Simulation summary

Pt-site Ga (Ga_Pt) in Pt2CuAl intermetallic [P4/mmm, no. 123] (substitution level 1/16) was studied in LDA, where its N(E) within ~0.4 eV of E_F equals 0.238 states/eV per atom.